DFT results

Formula, Space group, System, Method, Remark, Result
Ge4SSe2Te, Pm, -, PBE+D2, -, harmonic mean of the directional hole effective masses 0.510 mₑ
Mo2SSe3, -, "2D sheet, -0.75% equibiaxial in-plane strain", r²SCAN, -, harmonic mean of the directional hole effective masses 0.610 mₑ; strain energy 1.863 meV/atom; average in-plane stress (tensile positive) -1.172 N/m
W3MoS2Se6, P3m1, +2.4% uniaxial strain parallel to [11-20], PBE+D3(BJ), -, "harmonic mean of the directional hole effective masses 0.910 mₑ; strain energy 6.199 meV/atom; σ (uniaxial, tension positive) 4.348 GPa"
WHfSi2O8, Imm2, -, TASK, doubtful, harmonic mean of the directional hole effective masses 3.716 mₑ
Sn4Se5S3, Cm, +3% uniaxial strain parallel to [001], LDA, -, harmonic mean of the directional hole effective masses 0.979 mₑ
ZrSiC2, P3m1, -, r2SCAN+D3(BJ)-ATM, -, harmonic mean of the directional hole effective masses 1.179 mₑ
MgZnSc4O8, F-43m, "[001] axis strained by +2.4%, remaining dimensions unchanged", GLLB-SC, doubtful, harmonic mean of the directional hole effective masses 1.332 mₑ
Hf3ZrO8, I-42m, -2% uniaxial strain parallel to [001], PBEsol, doubtful, harmonic mean of the directional hole effective masses 1.931 mₑ
Pb2HfZrO6, R3m, under 6 GPa, rev-vdW-DF2, -, harmonic mean of the directional hole effective masses 0.700 mₑ
TiSiO4, Pmma, "(001) plane strained biaxially by +2.25%, remaining dimensions unchanged", vdW-DF-cx, doubtful, harmonic mean of the directional hole effective masses 1.341 mₑ
Hf3TiO8, C222, -, LDA+U, doubtful, harmonic mean of the directional hole effective masses 2.886 mₑ
WSeS, -, "2D sheet, +1.5% uniaxial strain along the shortest lattice vector", LAK, -, harmonic mean of the directional hole effective masses 0.413 mₑ
Cd3Be3SSe5, P3m1, -3% equibiaxial strain in (0001), PBE, -, harmonic mean of the directional hole effective masses 0.367 mₑ; strain energy 13.20 meV/atom; average in-plane stress (tensile positive) -3.270 GPa
GaAlO3, Cm, -2% biaxial strain in the (001) plane, mBJ, -, harmonic mean of the directional hole effective masses 3.422 mₑ
LaTaO4, Cmc21, +1.5% shear strain between [100] and [010], r²SCAN, doubtful, harmonic mean of the directional hole effective masses 2.563 mₑ
PbZrO3, I4/mcm, -, PBEsol, doubtful, harmonic mean of the directional hole effective masses 0.731 mₑ